Computed values

- monoclinic SnIn2Au6 (space group C2/m): r2SCAN formation enthalpy -0.12 eV atom⁻¹
- orthorhombic AlAgMg2 (space group Pmmm): r2SCAN computed bandgap 0.00 eV